According to r2SCAN+rVV10, orthorhombic Cs$_2$Te$_2$ (space group Pbam) has a mean Bader basin volume (Cs) of 37.3 Å³ and a mean Bader basin volume (Te) of 50.2 Å³. According to HSE06, hexagonal SrYbSi4N7 (space group P6_3mc, No. 186) has a theoretical band gap of 3.67 eV.